Computed values

| formula | system | functional | remark | ionization rate constant K_iz for Maxwellian electrons at T_e = 2 eV [m³/s] | ionization rate constant K_iz for Maxwellian electrons at T_e = 3 eV [m³/s] | ionization rate constant K_iz for Maxwellian electrons at T_e = 5 eV [m³/s] | ionization rate constant K_iz for Maxwellian electrons at T_e = 10 eV [m³/s] |
|---|---|---|---|---|---|---|---|
| gaseous ScOF | name: fluorooxoscandium | binary-encounter-Bethe (BEB) theory on G0W0 levels//ωB97X-D3(BJ) | not checked against measurements | 2.1e-16 | 1.6e-15 | 1e-14 | 4.9e-14 |
| gaseous [GaH3]2 | name: gallium trihydride dimer | binary-encounter-Bethe (BEB) theory on G0W0 levels//ωB97X-D3(BJ) | not checked against measurements | 1.8e-16 | 1.7e-15 | 1.2e-14 | 6.2e-14 |
| gaseous NMe2 | name: dimethylaminyl radical | binary-encounter-Bethe (BEB) theory on G0W0 levels//ωB97X-D3(BJ) | not checked against measurements | 1.6e-16 | 1.4e-15 | 9.5e-15 | 5.3e-14 |
| gaseous PdMe2 | name: dimethylpalladium | binary-encounter-Bethe (BEB) theory on G0W0 levels//ωB97X-D3(BJ) | not checked against measurements | 7e-16 | 4.6e-15 | 2.5e-14 | 1.1e-13 |
| gaseous NbH3 | name: niobium trihydride | binary-encounter-Bethe (BEB) theory on G0W0 levels//ωB97X-D3(BJ) | not checked against measurements; a structure keeps a stray imaginary mode | 5.3e-16 | 3.5e-15 | 1.8e-14 | 7.4e-14 |
| gaseous ZnH(vinyl) | name: hydrido(vinyl)zinc | binary-encounter-Bethe (BEB) theory on G0W0 levels//ωB97X-D3(BJ) | not checked against measurements | 2.5e-16 | 2e-15 | 1.2e-14 | 6.2e-14 |
| gaseous HfF4(SMe2) | name: (dimethyl sulfide)tetrafluorohafnium | binary-encounter-Bethe (BEB) theory on G0W0 levels//ωB97X-D3(BJ) | not checked against measurements | 1.6e-16 | 1.8e-15 | 1.5e-14 | 9.6e-14 |
| gaseous LaCl2(NEt2) | name: dichloro(diethylamido)lanthanum | binary-encounter-Bethe (BEB) theory on Hartree-Fock orbitals with an ωB97M-V threshold | not checked against measurements | 6.8e-16 | 5.2e-15 | 3.3e-14 | 1.7e-13 |
| gaseous RuCpMe(CO)2 | name: dicarbonyl(cyclopentadienyl)(methyl)ruthenium | binary-encounter-Bethe (BEB) theory on G0W0 levels//ωB97X-D3(BJ) | not checked against measurements | 1e-15 | 6.9e-15 | 4e-14 | 1.9e-13 |
| gaseous GeMe3(NHMe) | name: trimethyl(methylamino)germane | binary-encounter-Bethe (BEB) theory on G0W0 levels//ωB97X-D3(BJ) | not checked against measurements | 5.2e-16 | 4e-15 | 2.6e-14 | 1.4e-13 |
| gaseous WO2H(OiPr) | name: hydrido(isopropoxo)dioxotungsten | binary-encounter-Bethe (BEB) theory on G0W0 levels//ωB97X-D3(BJ) | not checked against measurements | 2e-16 | 2.2e-15 | 1.8e-14 | 1.1e-13 |
| gaseous 4-FC6H4NH2 | name: 4-fluoroaniline | binary-encounter-Bethe (BEB) theory on G0W0 levels//ωB97X-D3(BJ) | not checked against measurements | 6.3e-16 | 4.1e-15 | 2.3e-14 | 1.2e-13 |
| gaseous Cu(NH2)(acac) | name: (acetylacetonato)(amido)copper | binary-encounter-Bethe (BEB) theory on G0W0 levels//ωB97X-D3(BJ) | not checked against measurements | 5.8e-16 | 4.2e-15 | 2.6e-14 | 1.4e-13 |
| gaseous SOF | name: fluorooxosulfur | binary-encounter-Bethe (BEB) theory on G0W0 levels//ωB97X-D3(BJ) | not checked against measurements | 6.1e-17 | 5.8e-16 | 4.6e-15 | 2.9e-14 |
| gaseous Ga(allyl)2 | name: bis(allyl)gallium | binary-encounter-Bethe (BEB) theory on G0W0 levels//ωB97X-D3(BJ) | not checked against measurements | 1.1e-15 | 6.6e-15 | 3.4e-14 | 1.5e-13 |
| gaseous Ti(NH2)3 | name: triamidotitanium | binary-encounter-Bethe (BEB) theory on Hartree-Fock orbitals with an ωB97M-V threshold | not checked against measurements | 5.4e-16 | 3.3e-15 | 1.8e-14 | 8.4e-14 |
| gaseous TiCl(NH3) | name: amminechlorotitanium | binary-encounter-Bethe (BEB) theory on G0W0 levels//ωB97X-D3(BJ) | not checked against measurements; a ground state's spin is unsure | 2e-15 | 8.7e-15 | 3.4e-14 | 1.2e-13 |
| gaseous Sn(O2CH) | name: (formato)tin | binary-encounter-Bethe (BEB) theory on G0W0 levels//ωB97X-D3(BJ) | not checked against measurements | 9.1e-16 | 4.4e-15 | 1.9e-14 | 7.8e-14 |
| gaseous ZnEt(OiPr) | name: ethyl(isopropoxo)zinc | binary-encounter-Bethe (BEB) theory on G0W0 levels//ωB97X-D3(BJ) | not checked against measurements | 4e-16 | 3.4e-15 | 2.3e-14 | 1.3e-13 |
| gaseous InCl(OiPr) | name: chloro(isopropoxo)indium | binary-encounter-Bethe (BEB) theory on G0W0 levels//ωB97X-D3(BJ) | not checked against measurements | 4.8e-16 | 3.8e-15 | 2.5e-14 | 1.3e-13 |
| gaseous P(NEtMe)2(OH) | name: bis(ethylmethylamino)(hydroxy)phosphine | binary-encounter-Bethe (BEB) theory on Hartree-Fock orbitals with an ωB97M-V threshold | not checked against measurements | 7.6e-16 | 5.1e-15 | 3.1e-14 | 1.6e-13 |
| gaseous GaMe2(OH2) | name: aquadimethylgallium | binary-encounter-Bethe (BEB) theory on G0W0 levels//ωB97X-D3(BJ) | not checked against measurements | 1e-15 | 5e-15 | 2.4e-14 | 1e-13 |
| gaseous Sb(NHMe)3 | name: tris(methylamido)antimony | binary-encounter-Bethe (BEB) theory on G0W0 levels//ωB97X-D3(BJ) | not checked against measurements | 9.7e-16 | 6.4e-15 | 3.6e-14 | 1.7e-13 |
| gaseous Nb(NMe2)5 | name: pentakis(dimethylamido)niobium | binary-encounter-Bethe (BEB) theory on G0W0 levels//ωB97X-D3(BJ) | not checked against measurements | 2.6e-15 | 1.6e-14 | 8.3e-14 | 3.9e-13 |